Simulation summary

transition-state theory on r²SCAN+rVV10 gives the reaction Hf(NMe2)4 → C8H23HfN4* + H* (by C-H scission; Hf(NMe2)4 = tetrakis(dimethylamido)hafnium) at a full inhibitor layer of pentanenitrile (bound by BuCN → C5H8N* + ½ H2; 2.5 per nm²), less one molecule per cell, on clean (0001) surface of ruthenium (surface cell area 1.57 nm², p = 10 Pa) (remark: not checked against measurements; a higher saddle may lie on the way; an unconfirmed saddle; assumes that the H is carried off; no path to this product was searched; with estimated vibrations) a log10 of the site-normalised net rate (s⁻¹) at 150 °C, parallel reactions not considered of 4.1, a log10 of the site-normalised net rate (s⁻¹) at 250 °C, parallel reactions not considered of 4.1 and a log10 of the site-normalised net rate (s⁻¹) at 350 °C, parallel reactions not considered of 4.0.
optB88-vdW//r²SCAN+rVV10 gives the reaction O-H* + Ru(EtCp)(NC4H4) → O-Ru(EtCp)* + pyrrole (Ru(EtCp)(NC4H4) = (ethylcyclopentadienyl)(pyrrolyl)ruthenium) at a full inhibitor layer of (dimethylamino)trimethylsilane (bound by SiMe3(NMe2) + H* → SiC3H9* + C2H7N; 2.8 per nm²), less one molecule per cell, on a-SiO2 with a surface OH coverage of 4.1 per nm² (1.45 nm² periodic slab model) (remark: not checked against measurements; from a constrained structure, not a true saddle; one patch of a glass that a learned potential made; the slab has a lower form; the top may be a constrained point on the way into the layer) a transition-state energy referenced to the reactants at infinite separation of 0.04 eV, a surface reaction barrier starting from the adsorbed state of 1.01 eV and an increase in TS energy caused by the inhibitor, relative to the uninhibited surface, each at its best site of 0.82 eV.
r²SCAN+rVV10 predicts that H2 adsorbed on amorphous Ta2O5 with 4.7 OH per nm², carrying the product of O-H* + Ru(EtCp)(NC4H4) → O-Ru(EtCp)* + pyrrole (1.27 nm² cell) (remark: one patch of a glass that a learned potential made; the slab has a lower form) has an adsorption-induced change in cell dipole moment, positive with the positive end outward of 0.00 e Å, a ZPE correction to the adsorption energy of 0.16 eV and an adsorption entropy from harmonic vibrational frequencies at 250 °C and 1 bar of -122 J/(mol K).
optB88-vdW//r²SCAN+rVV10 gives tricarbonyl(trimethylenemethane)ruthenium adsorbed on a full inhibitor layer of benzoic acid (bound by PhCOOH → C7H5O2* + ½ H2; 5.6 per nm²), less one molecule per cell, on clean TiN(100) surface (1.78 nm² periodic slab model) (remark: not checked against measurements) an adsorption energy for molecular (undissociated) adsorption, negative if favourable of -0.52 eV.
transition-state theory on HSE06-D3(BJ)//r²SCAN+rVV10 gives the reaction O-[C3H9Si]* + Hf(NMe2)4 → O-Hf(NMe2)3* + [C3H9Si]NMe2 (Hf(NMe2)4 = tetrakis(dimethylamido)hafnium) at a full inhibitor layer of (dimethylamino)trimethylsilane (bound by SiMe3(NMe2) + H* → SiC3H9* + C2H7N; 3.3 per nm²) on Si0.5Ge0.5(100), with OH on each dimer's Si and H on its Ge, on alternate sides of the row (1.22 nm² cell, gas at 10 Pa) (remark: not checked against measurements; from a constrained structure, not a true saddle; one random arrangement of the alloy; with estimated vibrations) an E_a(from adsorbed state, 250 °C) in the Arrhenius rate law of 3.39 eV, a log10 of the first-order rate constant for reaction of the adsorbed species, in s⁻¹, at 250 °C of -23.9 and a log10 of the reaction probability at 250 °C of -38.1.
optB88-vdW//r²SCAN+rVV10 gives the reaction AlH3(NMe3) → AlH3* + NMe3* (AlH3(NMe3) = trihydrido(trimethylamine)aluminium) at a full inhibitor layer of butanethiol (bound by BuSH → C4H9S* + ½ H2; 6.1 per nm²), less one molecule per cell, on clean (111) surface of copper (1.48 nm² periodic slab model) (remark: not checked against measurements; other bonds change too) an adsorbed-product state energy with respect to the isolated reactants of -0.64 eV.
optB88-vdW//r²SCAN+rVV10 gives HfCl4 adsorbed on a full inhibitor layer of phenylphosphonic acid (bound by PhPO3H2 + OH* → PC6H5O3* + H* + H2O; 3.3 per nm²) on amorphous HfO2 with 6.7 OH per nm² (1.19 nm² cell) (remark: not checked against measurements; includes a rearrangement of the surface; it binds more strongly between the inhibitors; one patch of a glass that a learned potential made) an adsorption energy for molecular (undissociated) adsorption, negative if favourable of -1.17 eV.
transition-state theory on r²SCAN+rVV10 gives the reaction O-H* + MoO2Cl2 → O-MoO2Cl* + HCl at a full inhibitor layer of butylphosphonic acid (bound by BuPO3H2 → PC4H10O3* + H*; 2.8 per nm²) on wurtzite-type CoO(0001) surface with a bridging OH coverage of 5.7 nm⁻² (model of the native oxide of Co) (surface cell area 1.40 nm², p = 10 Pa) (remark: not checked against measurements; an unconfirmed saddle; its electronic state is in doubt; other bonds change too; with estimated vibrations) a log10 of the site-normalised net rate (s⁻¹) at 250 °C, parallel reactions not considered of 1.0, a log10 of the site-normalised net rate (s⁻¹) at 400 °C, parallel reactions not considered of 0.3 and a log10 of the site-normalised net rate (s⁻¹) at 550 °C, parallel reactions not considered of 0.0.
r²SCAN+rVV10 predicts that the reaction HfCl4 → HfCl4 (which only trades Cl with the surface, and is left with no bond to it) on β-Si3N4(0001) terminated with 6.0 Cl/nm² and 6.0 NH/nm² (1.50 nm² periodic slab model) has a d_TS(Cl–Si) of the bond formed in the reaction of 3.17 Å, a Si–Cl separation at the saddle point for the bond that breaks of 2.88 Å, a lower limit of the transition-state imaginary frequency of 99 cm⁻¹ and a ΔZPE‡ relative to the separated reactants of 0.00 eV.
r²SCAN+rVV10 predicts that the reaction Ru(EtCp)2 → Ru(EtCp)* + EtCp* (Ru(EtCp)2 = bis(ethylcyclopentadienyl)ruthenium) on clean (111) surface of rhodium (0.99 nm² periodic slab model) (remark: this method missed its lab check on barriers; a higher saddle may lie on the way; crowded by its periodic images; r2SCAN+rVV10's magnetism here may be an artefact) has a transition-state energy referenced to the reactants at infinite separation of -2.50 eV.
transition-state theory on ωB97M-V//r²SCAN+rVV10 gives tetrakis(tert-butoxo)hafnium adsorbed on amorphous Si2N2O substrate exposing 1.7 NH2, 3.4 OH and 3.4 NH sites per square nanometer (1.18 nm² periodic slab model) (remark: not checked against measurements; a lower, reacted state exists; crowded by its periodic images; one patch of a glass that a learned potential made; the slab has a lower form) an activation energy for molecular desorption from the Arrhenius equation at 250 °C of 1.40 eV, a decadic logarithm of the molecular desorption rate constant in s⁻¹ at 150 °C of 5.9, a decadic logarithm of the molecular desorption rate constant in s⁻¹ at 250 °C of 9.1, a decadic logarithm of the molecular desorption rate constant in s⁻¹ at 350 °C of 11.3 and a decadic logarithm of the molecular desorption rate constant in s⁻¹ at 450 °C of 12.8.
rev-vdW-DF2//r²SCAN+rVV10 gives the reaction SiH2I2 → SiH2I* + I* at a full inhibitor layer of butanethiol (bound by BuSH → C4H9S* + ½ H2; 6.1 per nm²) on clean (110) surface of tungsten (1.48 nm² periodic slab model) (remark: not checked against measurements; other bonds change too; the inhibitors move aside, over an unknown barrier) an adsorbed-product state energy with respect to the isolated reactants of -0.02 eV.
transition-state theory on rev-vdW-DF2//r²SCAN+rVV10 predicts that the reaction Ru(tmm)(CO)3 → C7H5O3Ru* + H* (by C-H scission; Ru(tmm)(CO)3 = tricarbonyl(trimethylenemethane)ruthenium) at a full inhibitor layer of 3-hexyne (bound by hexyne → C6H9* + ½ H2; 3.0 per nm²) on clean (111) surface of platinum (surface cell area 1.67 nm², p = 10 Pa) (remark: not checked against measurements; an unconfirmed saddle; with estimated vibrations) has an E_a(from adsorbed state, 250 °C) in the Arrhenius rate law of 2.78 eV, a log10 of the first-order rate constant for reaction of the adsorbed species, in s⁻¹, at 250 °C of -15.0, a log10 of the reverse rate constant in s⁻¹ at 250 °C of 6.8 and a log10 of the reaction probability at 250 °C of -28.4.
transition-state theory on r²SCAN+rVV10 gives MoO2Br2 adsorbed on disordered RuO2 layer on Ru(0001), with 3.8 OH per nm² (a model of ruthenium's native oxide) (surface cell area 1.57 nm², p = 10 Pa) (remark: not checked against measurements; includes a change of the surface's moments; one patch of a glass that a learned potential made; the adsorbed molecule has a nearly broken bond) a base-10 logarithm of the equilibrium fractional coverage of the intact adsorbate at 250 °C, without reactions of 0.0.
transition-state theory on ωB97M-V//r²SCAN+rVV10 predicts that the reaction Ru(tmm)(CO)3 → Ru(tmm)(CO)2* + CO (Ru(tmm)(CO)3 = tricarbonyl(trimethylenemethane)ruthenium) on Si(100)-2×1 fully covered by H–Si–Si–OH dimers with the same orientation along the row (surface cell area 1.18 nm², p = 10 Pa) (remark: r2SCAN+rVV10 missed its lab check on sticking probabilities) has an E_a(from adsorbed state, 250 °C) in the Arrhenius rate law of 1.67 eV, a log10 of the first-order rate constant for reaction of the adsorbed species, in s⁻¹, at 250 °C of -3.1, a log10 of the reverse rate constant in s⁻¹ at 250 °C of 6.9 and a log10 of the reaction probability at 250 °C of -15.7.
optB88-vdW//r²SCAN+rVV10 predicts that the reaction [C4H9O3P]H* + MoCl5 → [C4H9O3P]MoCl4* + HCl at a full inhibitor layer of butylphosphonic acid (bound by BuPO3H2 → PC4H10O3* + ½ H2; 5.2 per nm²), less one molecule per cell, on distorted bare cubic TaN(100) surface (1.54 nm² periodic slab model) (remark: not checked against measurements; a structure isn't fully relaxed; from a constrained structure, not a true saddle; its electronic state is in doubt; the ideal slab's distortion is peculiar to this cell; the reference layer relaxed to a lower form; the true top may be higher) has a transition-state energy referenced to the reactants at infinite separation of 0.31 eV.
HSE06-D3(BJ)//r²SCAN+rVV10 gives the reaction C4H10O3P* + H2O → BuPO3H2 + OH* at a full inhibitor layer of butylphosphonic acid (bound by BuPO3H2 + OH* → PC4H10O3* + H2O; 3.4 per nm²) on a-MoO3 surface (4.1 OH nm⁻²) representing the native oxide of molybdenum (1.46 nm² periodic slab model) (remark: r2SCAN+rVV10 missed its lab check on layers' densities and losses; from a constrained structure, not a true saddle; one patch of a glass that a learned potential made) a surface reaction barrier starting from the adsorbed state of 1.12 eV and a transition-state energy referenced to the reactants at infinite separation of 0.70 eV.
transition-state theory on optB88-vdW//r²SCAN+rVV10 gives the reaction Mo(CO)6 → Mo(CO)5* + CO on hydroxyl-covered wurtzite ZnO(0001) (bridging OH coverage 5.6 nm⁻²) (surface cell area 1.08 nm², p = 10 Pa) (remark: r2SCAN+rVV10 missed its lab check on sticking probabilities; the polar slab has an unscreened field) a log10 of the site-normalised net rate (s⁻¹) at 150 °C, parallel reactions not considered of -4.3, a log10 of the site-normalised net rate (s⁻¹) at 250 °C, parallel reactions not considered of -3.5, a log10 of the site-normalised net rate (s⁻¹) at 350 °C, parallel reactions not considered of -2.9 and a log10 of the site-normalised net rate (s⁻¹) at 450 °C, parallel reactions not considered of -2.4.
transition-state theory on rev-vdW-DF2//r²SCAN+rVV10 gives MoCl5 adsorbed on a full inhibitor layer of 1,2-ethanedithiol (bound by ethanedithiol + OH* → C2H5S2* + H2O; 2.7 per nm²) on amorphous Al2O3 with 7.2 OH per nm² (1.11 nm² cell, gas at 10 Pa) (remark: not checked against measurements; one patch of a glass that a learned potential made; the reference layer relaxed to a lower form; the slab has a lower form; with estimated vibrations) a base-10 logarithm of the equilibrium fractional coverage of the intact adsorbate at 400 °C, without reactions of -5.6.
transition-state theory on rev-vdW-DF2//r²SCAN+rVV10 (no better than guessing on published processes) gives the initial uptake of methoxo(methyl)bis(methylcyclopentadienyl)hafnium with no inhibitor on bare Cu(111) versus dried amorphous SiO2, with strained, exposed Si and 1.4 free OH per nm² (precursor at 10 Pa) (remark: this method missed its lab check on sticking probabilities; first steps on ideal surfaces, not a film's selectivity; one patch of a glass that a learned potential made; the limits are for a further step that takes 1 s or no time; the slab has a lower form; this approach missed its lab check on selectivity; uptake on Cu(111) may be too high; uptake on dried SiO2 may be too high) a lower limit of log10 of the uptake rate on Cu(111) over that on dried SiO2 (150 °C) of -11.7, a lower limit of log10 of the uptake rate on Cu(111) over that on dried SiO2 (250 °C) of -10.2, a lower limit of log10 of the uptake rate on Cu(111) over that on dried SiO2 (350 °C) of -8.4, a upper limit of log10 of the uptake rate on Cu(111) over that on dried SiO2 (150 °C) of -3.4, a upper limit of log10 of the uptake rate on Cu(111) over that on dried SiO2 (250 °C) of -3.5 and a upper limit of log10 of the uptake rate on Cu(111) over that on dried SiO2 (350 °C) of -2.8.
transition-state theory on r²SCAN+rVV10 predicts that the reaction Ru(EtCp)2 → C14H17Ru* + H* (by C-H scission, on the surface's metal atoms; Ru(EtCp)2 = bis(ethylcyclopentadienyl)ruthenium) at a full inhibitor layer of (dimethylamino)trimethylsilane (bound by SiMe3(NMe2) → SiC3H9* + C2H6N*; 1.1 per nm²) on Mo(110) with a (2×1) overlayer of 0.5 ML O in threefold hollow sites (surface cell area 1.82 nm², p = 10 Pa) (remark: not checked against measurements; an unconfirmed saddle; the inhibitors move aside, over an unknown barrier; with estimated vibrations) has an E_a(from adsorbed state, 250 °C) in the Arrhenius rate law of 1.13 eV, a log₁₀ of the Arrhenius prefactor for the surface reaction starting from the adsorbed state, in s⁻¹, at 250 °C of 13.5, a log10 of the first-order rate constant for reaction of the adsorbed species, in s⁻¹, at 250 °C of 2.6, a log10 of the reverse rate constant in s⁻¹ at 250 °C of 10.0 and a log10 of the reaction probability at 250 °C of -7.9.
r²SCAN+rVV10 predicts that the reaction Hf(NMe2)4 → Hf(NMe2)3* + NMe2* (Hf(NMe2)4 = tetrakis(dimethylamido)hafnium) at a full inhibitor layer of butanethiol (bound by BuSH → C4H9S* + H*; 4.4 per nm²) on NiSi(010) without adsorbates, in the Pnma convention that takes b as the shortest axis (1.13 nm² periodic slab model) (remark: not checked against measurements; from a constrained structure, not a true saddle; the slab has a lower form) has a transition-state energy referenced to the reactants at infinite separation of 4.04 eV and an increase in TS energy caused by the inhibitor, relative to the uninhibited surface, each at its best site of 6.68 eV.
r²SCAN+rVV10 predicts that the reaction MoOCl3* + H2 → MoHOCl2* + HCl on amorphous TiO2 with 4.1 OH per nm², carrying the product of O-H* + MoOCl4 → O-MoOCl3* + HCl (1.46 nm² cell) (remark: not checked against measurements; an unconfirmed saddle; one patch of a glass that a learned potential made) has a surface reaction barrier starting from the adsorbed state of 0.75 eV and a transition-state energy referenced to the reactants at infinite separation of 0.68 eV.